First-principles data

formula & space group & method & result \\
\hline
triclinic CsPH$_2$Cl$_8$ & P$\bar{1}$ & r2SCAN+rVV10 & hole effective mass m$_h$* at 5° from the (100) normal 5.7 m0; c-axis hole effective mass 8.8 m0; m$_h$* normal to the ac plane 31 m0 \\
GaCl & C2/m & r2SCAN+rVV10 & hole eff. mass (b direction) 0.058 m0; hole band mass in a direction inclined at 2° to [100] 1.2 m0; effective hole mass along a direction tilted 2° from the normal to the a–b plane 26 m0 \\
Cl₈Ga₂InU & No. 10 & r2SCAN+rVV10 & hole band mass in a direction inclined at 4° to [100] 3.0 m0; hole eff. mass (b direction) 4.3 m0; effective hole mass along a direction tilted 4° from the normal to the a–b plane 16 m0 \\
Rb2Ga2Sb2O7 & P-3m1 & r²SCAN & hole effective mass in the ab plane 11 m0; c-axis hole effective mass 2.3 m0 \\
La3FeGaS7 & P63 & r²SCAN & hole effective mass in the ab plane 46 m0; c-axis hole effective mass 1.7 m0 \\
Li2ClF & P4/nmm & r²SCAN & hole effective mass in the ab plane 1.3 m0; c-axis hole effective mass 38 m0 \\
tetragonal KNaLaBiO$_5$ & P4/nmm & r²SCAN & hole effective mass in the ab plane 1.7 m0 \\
Cs3GeTe3 & C2/c & r2SCAN+rVV10 & effective hole mass along a direction tilted 23° from the normal to the a–b plane 1.7 m0; effective hole mass 6° away from the [10$\bar{1}$] direction 7.2 m0; hole eff. mass (b direction) 16 m0 \\
HgH4TeO6 & Pna21 & r2SCAN+rVV10 & hole eff. mass (b direction) 2.9 m0; c-axis hole effective mass 6.7 m0; m$_h$* along a 17 m0 \\
tetragonal K$_3$Cr(O$_2$)$_4$ (potassium tetraperoxochromate(V)) & I$\bar{4}$2m & r²SCAN & hole effective mass in the ab plane 4.0 m0; c-axis hole effective mass 38 m0 \\
trigonal NaLiCeCl$_6$ & P$\bar{3}$1c & r2SCAN+rVV10 & hole effective mass in the ab plane 16 m0; c-axis hole effective mass 3.8 m0 \\
monoclinic BaBO$_2$(OH) & P2$_1$/c & r²SCAN & effective hole mass 22° away from the [101] direction 1.6 m0; hole eff. mass (b direction) 7.0 m0; effective hole mass 19° away from the [10$\bar{1}$] direction 9.5 m0 \\
triclinic C$_8$H$_{12}$CuN$_6$O$_4$ & P$\bar{1}$ & r2SCAN+rVV10 & hole band mass in a direction inclined at 3° to [100] 3.6 m0; effective hole mass 4° away from the [01$\bar{1}$] direction 38 m0 \\
orthorhombic NbBr$_2$Cl$_2$ & Immm & r2SCAN+rVV10 & m$_h$* along a 10 m0 \\
hexagonal CrP$_3$O$_9$ (chromium metaphosphate) & P$\bar{6}$c2 & r2SCAN+U & c-axis hole effective mass 6.3 m0 \\
Am(OH)2Cl & P21/m & r²SCAN & hole eff. mass (b direction) 31 m0; c-axis hole effective mass 41 m0 \\
tetragonal AgReO$_2$F$_4$ & P$\bar{4}$2$_1$m & r2SCAN+rVV10 & hole effective mass in the ab plane 5.3 m0 \\
soda niter (sodium nitrate) & - & r²SCAN & hole effective mass in the ab plane 5.8 m0 \\
triclinic C$_{17}$H$_{12}$FN$_3$OS$_2$ & P$\bar{1}$ & r2SCAN+rVV10 & effective hole mass 5° away from the [111] direction 4.0 m0; effective hole mass 5° away from the [11$\bar{1}$] direction 38 m0 \\
monoclinic Na$_2$Rh$_2$NpS$_6$ & C2/m & r²SCAN & hole eff. mass (b direction) 6.1 m0; hole band mass in a direction inclined at 4° to [100] 15 m0 \\
CuIrS2 & R-3m & r²SCAN & hole effective mass in the ab plane 1.0 m0; c-axis hole effective mass 0.58 m0 \\
Ca2MnO3 & I4/mmm & r2SCAN+U & hole effective mass in the ab plane 3.9 m0; c-axis hole effective mass 2.6 m0 \\
tetragonal LaScO$_3$ (lanthanum scandate) & I4/mcm & r²SCAN & hole effective mass in the ab plane 2.3 m0; c-axis hole effective mass 0.53 m0 \\
C10H7NS & P-1 & r2SCAN+rVV10 & hole eff. mass (b direction) 3.3 m0; effective hole mass 16° away from the [1$\bar{1}$1] direction 9.2 m0; effective hole mass 18° away from the [10$\bar{1}$] direction 18 m0 \\